[r²SCAN+rVV10] bare tungsten(110), dimethylbis(methylcyclopentadienyl)hafnium adsorbed on a full inhibitor layer of aniline (bound by aniline → C6H6N* + ½ H2; 2.7 per nm²), simulation cell cross-section 1.48 nm²: shortest distance from the molecule's H to an inhibitor's H = 2.00 Å, height of the precursor's Hf above the undisturbed layer's top heavy atom = 1.8 Å, net Bader charge of the adsorbed molecule = 0.00 e